DFT results

Crystal  Case  Functional  Remark  Result
freestanding (101̄0)-oriented film of wurtzite ZnO (P63mc, 6 cation layers thick)  2×1 cell, bare, doped with 1 Ga for Zn and 1 N for O per 34 Å² cell, dopants in the second cation layer  LDA on r2SCAN+rVV10 geometries  not checked against measurements  solution energy (taking up β-Ga2O3 and NH3 and giving off wurtzite ZnO and H2O) 1.310 eV per Ga; vacuum-level step change ΔΔE_vac (doped minus undoped, dopant side minus opposite side) -0.14 eV
freestanding ZrO₂ membrane with (001) faces and 6 cation layers, derived from the polar oIII polymorph (Pca2_1)  polar axis c, 1×2 cell, with 2 × (OH⁻ added on the positive face and H⁺ added on the negative face), doped with 2 Ga for Zr and 1 O vacancy per 53 Å² cell, dopants in the outermost cation layer at the polarization's positive face  LDA on r2SCAN+rVV10 geometries  not checked against measurements; includes a lasting rearrangement of the host  E_sol(Ga) per Ga, β-Ga₂O₃ absorbed, monoclinic ZrO₂ expelled 0.136 eV per Ga
freestanding Hf₀.₅Zr₀.₅O₂ membrane with (100) faces and 6 cation layers, derived from the polar oIII polymorph (Pca2_1)  polar axis c, Hf and Zr in alternate planes, 1×2 cell, bare, doped with 2 Ga for Hf and 1 O vacancy per 51 Å² cell, dopants in the outermost cation layer at the face with the lower vacuum level before doping  LDA on r2SCAN+rVV10 geometries  not checked against measurements; the doped film is only metastable  E_sol(Ga) per Ga, β-Ga₂O₃ absorbed, monoclinic HfO₂ expelled -0.314 eV per Ga; vacuum-level step of the doped film minus that of the undoped film (each as the originally higher-level face minus the other) -0.23 eV